[r2SCAN] YAlCO [P63mc], (21-30) surface: surface energy = 1.6 J/m²
[r2SCAN] (101)-oriented yavapaiite-type BaO₈P₂Ti surface: surface energy = 0.6 J/m²
[r2SCAN+rVV10] (001)-oriented chalcopyrite GeSb₂Zn surface (remark: may be polar): surface energy = 0.8 J/m²
[r2SCAN] Rb2S [Pnma], (011) surface: surface energy = 0.2 J/m²
[r2SCAN] cesium hexafluorobromate(V) [R-3], (14-50) face: surface energy = 0.1 J/m²
[r2SCAN] (010)-oriented Ga₇GeNi₂Y₂ surface [Amm2], spin-unpolarized: surface energy = 1.1 J/m²
[r2SCAN] (102)-oriented N₄O₃Si₃Y₂ surface [P-42₁m]: surface energy = 1.8 J/m²
[r2SCAN] half-Heusler TiCoSb [F-43m], (111) surface, no spin (remark: may be polar): surface energy = 2.0 J/m²